DFT results

rhenium aluminum silicide (ReAlSi) in #107 by SevenNet-0 (machine-learned potential) -> volume per atom 13.9 Å^3/atom